Calculated properties

crystal & space group & system & theory & result \\
\hline
ZrMn2FeRh4Ga2 & C2/m & - & r²SCAN & largest atomic moment 3.81 μB; magnetisation 0.00 T; size of the spin polarisation at Fermi level 0.00 %; lead of parallel spins over the best other order -30 meV per magnetic atom \\
BiPo2O5F & P3m1 & (11-20) surface & r²SCAN & surface energy 0.3 J/m2 \\
Cr2NbO6 & Pbcn & - & r2SCAN+U & magnetic moment 0.6 μB/atom \\
ZrAs2Se5 & P-6m2 & - & r2SCAN+rVV10 & formation energy -0.6 eV/atom \\
K2MgSn & P63/mmc & - & r²SCAN & density 2.52 g/cm³; energy above competing phases 12 meV/atom; cohesive energy 1.90 eV/atom \\
Sn2NbTe6 & Pm & - & r2SCAN+rVV10 & magnetic moment 0.0 μB/atom \\
YGe3N5 & P212121 & - & r²SCAN & magnetic moment 0.0 μB/atom \\
ZnRu2O5 & Pmn21 & - & r²SCAN & largest atomic moment 1.02 μB; magnetisation 0.00 T; size of the spin polarisation at Fermi level 0.00 % \\